{"formula": "Sr2CdZnO2Se2", "sg": "P3m1", "xc": "r2SCAN", "formation energy from the elements [eV/atom]": -1.93}
{"formula": "Rb6MnP4", "sg": "P63mc", "xc": "r2SCAN+rVV10", "formation energy from the elements [eV/atom]": -0.37}
{"formula": "NiPd", "sg": "R-3m", "xc": "r2SCAN", "nickel electric field gradient (V_zz) [×10²¹ V/m²]": -2.15, "asymmetry parameter η of the Ni EFG tensor": 0.00, "magnitude of the Ni quadrupole coupling constant [MHz]": 8.40, "highest Ni NQR frequency [MHz]": 4.20, "palladium electric field gradient (V_zz) [×10²¹ V/m²]": 3.94, "asymmetry parameter η of the Pd EFG tensor": 0.00}
{"formula": "Co3PtAl4", "sg": "P4/mmm", "xc": "r2SCAN", "R(450 nm) [%]": 41, "R(550 nm) [%]": 43, "R(633 nm) [%]": 49, "R(650 nm) [%]": 50}
{"formula": "Ag3Zn5", "sg": "Cmmm", "xc": "r2SCAN", "real part ε_1 of the complex permittivity for 633 nm light": -21, "absorptive part ε_2 of the complex permittivity for 633 nm light": 17}
{"formula": "NaNpGeO5", "sg": "C2/c", "xc": "r2SCAN+U", "average Bader charge of Na [e]": 0.91, "average Bader charge of Np [e]": 2.79, "average Bader charge of Ge [e]": 2.46, "average Bader charge of O [e]": -1.23}
{"formula": "CuPtSbSe3", "sg": "P212121", "xc": "r2SCAN", "bulk modulus [GPa]": 50.0}
{"formula": "Rb3Ce2TbS6", "sg": "C2/m", "xc": "r2SCAN+rVV10", "conduction-band effective mass [m0]": 1.00}
{"formula": "Fr2SbF8", "sg": "C2/m", "xc": "HSE06", "calculated minimum direct energy gap [eV]": 4.22, "calculated band gap with SOC [eV]": 4.20}
{"formula": "V6GaAl2", "sg": "P-1", "xc": "r2SCAN", "V 3d orbital occupancy per atom": 4.0, "centre of gravity of the occupied V 3d states with respect to the Fermi energy [eV]": -1.48, "Ga 4s orbital occupancy per atom": 1.1, "centre of gravity of the occupied Ga 4s states with respect to the Fermi energy [eV]": -7.13, "Ga 4p orbital occupancy per atom": 2.5, "centre of gravity of the occupied Ga 4p states with respect to the Fermi energy [eV]": -3.70}
{"formula": "Hg3HfSe2Cl6", "sg": "P21/c", "xc": "r2SCAN + SOC", "valence-band spin splitting [meV]": 0.00, "valence-band spin-splitting coefficient α [eV Å]": 0.00, "conduction-band spin splitting [meV]": 0.00, "spin-splitting coefficient α_CB [eV Å]": 0.00}
{"formula": "LaNi2Cu4", "sg": "I4/mmm", "xc": "r2SCAN", "Cu–Cu nearest-neighbor distance [Å]": 2.45, "Ni–Ni nearest-neighbor distance [Å]": 2.46, "minimum La–Cu interatomic distance [Å]": 2.74}